[MS1] (100)-oriented InGaTe₃ surface (space group C2, #5), 12.8 Å film (remark: doubtful: it includes the strain energy of another functional's geometry): surface energy γ = 0.25 J/m²
[r2SCAN+rVV10] (100)-oriented Si₇C surface (space group I4̄2m, #121), 12.9 Å film: surface energy γ = 2.01 J/m²
[r2SCAN+rVV10] (112̄0)-oriented Ni₃GeSi surface (space group P6̄m2, #187), 11.4 Å film: surface energy γ = 1.98 J/m²
[SevenNet-l3i5+D3(BJ) (machine-learned potential)] (110)-oriented PdAg₂F₅ surface (space group C2/c, #15), 9.6 Å film: surface energy γ = 0.42 J/m²
[r2SCAN+SOC] Na2ThAs2 (space group P-3m1), (10-11) surface, 6.9 Å film (remark: doubtful: it includes the strain energy of another functional's geometry): surface energy γ = 1.20 J/m²
[hybrid DFT (HSE06)] (100)-oriented Fe₃Al₄ surface (space group I4/mmm, #139), 4.5 Å film (remark: doubtful: it includes the strain energy of another functional's geometry): surface energy γ = 1.68 J/m²
[DFT (PBEsol)] (0001)-oriented Pt₂NiCu₉ surface (space group P3̄m1, #164), 18.8 Å film: surface energy γ = 1.63 J/m²
[optPBE-vdW] (110)-oriented Mg₂FeGa₃ surface (space group Cmcm, #63), 9.0 Å film (remark: doubtful: it includes the strain energy of another functional's geometry): surface energy γ = 0.83 J/m²
[r2SCAN+D3(BJ)-ATM] (001)-oriented Nb₆Mo₅Ru surface (space group Immm, #71), 13.5 Å film: surface energy γ = 3.14 J/m²
[PET-MAD-S 1.6 (machine-learned potential)] (0001)-oriented Nb₃W surface (space group R3̄m, #166), 4.6 Å film: surface energy γ = 2.93 J/m²
[HSE03] 4H-Ag (space group P63/mmc), (11-20) surface, 8.6 Å film (remark: doubtful: it includes the strain energy of another functional's geometry): surface energy γ = 0.83 J/m²; vs lab value: Ag (Fm-3m): mean surface energy = 1.12 J/m² (solid at melting point)
[DFT-LDA] MgPbSnSe3 (space group P3m1), (11-20) surface, 6.2 Å film (remark: doubtful: it includes the strain energy of another functional's geometry): surface energy γ = 0.70 J/m²
[DFT (PBEsol)] (110)-oriented Hf₅NbRh₄ surface (space group P4/mmm, #123), 7.0 Å film: surface energy γ = 1.96 J/m²
[optPBE-vdW] (112̄0)-oriented Ca₂LuSbO₆ surface (space group R3̄, #148), 5.7 Å film (remark: doubtful: it includes the strain energy of another functional's geometry): surface energy γ = 1.25 J/m²
[SevenNet-l3i5 (machine-learned potential)] (0001)-oriented Ti₃Pd₄In₂ surface (space group P3̄m1, #164), 8.5 Å film: surface energy γ = 1.34 J/m²
[PET-OMat-S (machine-learned potential)] (001)-oriented NbMn₄P₂ surface (space group P4₂/mnm, #136), 7.2 Å film: surface energy γ = 2.38 J/m²
[DFT (PBEsol)] SrI2 (space group Pbca), (010) surface, 15.2 Å film: surface energy γ = 0.20 J/m²
[MS-B86bl] (010)-oriented ordered Ta₀.₅Nb₀.₅Au surface (space group Cmm2, #35), 6.3 Å film (remark: doubtful: it includes the strain energy of another functional's geometry): surface energy γ = 1.90 J/m²
[hybrid DFT (HSE06)] (101̄0)-oriented V₂W surface (space group P6₃/mmc, #194), 12.7 Å film (remark: doubtful: it includes the strain energy of another functional's geometry): surface energy γ = 3.37 J/m²
[DFT (r2SCAN)] (0001)-oriented TaAlSi surface (space group P3₂12, #153), 13.5 Å film: surface energy γ = 2.11 J/m²
[hybrid DFT (HSE06)] (101̄0)-oriented Sr₆ZnBi₂ surface (space group P6̄2m, #189), 15.3 Å film (remark: doubtful: it includes the strain energy of another functional's geometry): surface energy γ = 0.38 J/m²
[DFT (r2SCAN)] (110)-oriented Hf₂VC₃ surface (space group I4/mmm, #139), 6.7 Å film: surface energy γ = 1.44 J/m²
[PET-MAD-S 1.6 (machine-learned potential)] (001)-oriented V₂Rh₃ surface (space group Immm, #71), 6.9 Å film: surface energy γ = 2.22 J/m²
[PET-OMat-S (machine-learned potential)] LaZnNiGe2 (space group I-4m2), (100) surface, 4.1 Å film: surface energy γ = 1.04 J/m²